Simulation summary

We ran rev-vdW-DF2 on the reaction SiH3N(CH3)2* → N(CH3)2* + SiH3* on Ni-terminated δ-Ni2Si(100) (axes b < a < c) precovered with 3.8 N(CH3)2 per nm² (simulation cell of 1.05 nm² in the surface plane) (remark: the barrier may be too high, as the path starts above the reactants' lowest state; the layer rearranges into a higher form than its reference, and a lower one may exist) and found that its length of the breaking N-Si bond in the transition state is 2.11 Å, its imaginary frequency of the transition state (magnitude, rigid slab) is 187 cm^-1, its q_Bader(ads) at the TS is -0.17 e and its ΔE_ZPE‡ for the forward reaction is 0.05 eV.